ordered Sn<sub>0.5</sub>Ge<sub>0.5</sub>In<sub>2</sub>Se<sub>4</sub> (R3m, #160), neutral In monovacancy (V<sub>In</sub>) (4-fold site), cell size N<sub>atoms</sub> = 28 by DFT (r2SCAN) → mean outward shift of the defect site's first shell of neighbours -0.021 Å, largest shift of a host atom 0.374 Å
ordered Hg<sub>0.5</sub>Zn<sub>0.5</sub>S<sub>0.75</sub>Se<sub>0.25</sub> (010) (Cm, #8), 4.0 Å slab by hybrid DFT (HSE06) → computed smallest direct gap 3.000 eV
AgNCO (P2<sub>1</sub>/m, #11), Ag-site In (In<sub>Ag</sub>), substitution level 1/8 by MS-PBEl (remark: doubtful: it includes the strain energy of another functional's geometry) → substitution energy -0.4 eV
CsZnBr<sub>3</sub> (C2/m, #12) by HSE12s → computed band gap 5.2 eV
Ti<sub>4</sub>Nb<sub>4</sub>Mo<sub>4</sub>Co<sub>3</sub>Cu (P-43m, #215) by hybrid DFT (HSE06) (remark: doubtful: it includes the strain energy of another functional's geometry) → formation energy 0.0 eV/atom
ordered Sn<sub>0.25</sub>Si<sub>0.75</sub> (010) (Imm2, #44), 13.2 Å film with H-terminated surfaces by N12-SX → computed smallest direct gap 1.118 eV
Ti<sub>3</sub>NiAg<sub>2</sub>Al<sub>15</sub> (Cm, #8) by EAM (force field) (remark: doubtful: it relaxed to a cell whose proportions differ from the given one's by over 8%) → shear modulus (Hill average) 27.09 GPa, Young's modulus (Hill average) 72.82 GPa, highest zone-centre vibration of the computed cell 291.0 cm⁻¹, energy of mixing from TiNiAl5 and TiAgAl5 in the R3m structure 3.470 meV/atom, Poisson's ratio (Hill average) 0.344, longitudinal speed of sound in a polycrystal 5.399 km/s
TiPtS<sub>4</sub> (P-3m1, #164) by r²SCAN+D3(BJ) → lattice constant a 3.482 Å, lattice constant c 21.89 Å
VGeO<sub>4</sub> (110) (I4<sub>1</sub>md, #109), 8.9 Å slab by DFT (PBEsol) → largest spin moment on one atom 0.985 μB
Mg3Y2 (P4/mmm), (110) surface, 7.9 Å film by DFT (r2SCAN) → surface energy 1.0 J/m2
MgHg<sub>5</sub>SeTe<sub>5</sub> (P1, #1) by DFT (PBEsol) → computed gap between filled and empty levels 0.000 eV
ScAlN2 (P4/nmm), (001) surface, 8.4 Å film by optB88-vdW (remark: doubtful: it includes the strain energy of another functional's geometry) → surface energy 1.2 J/m2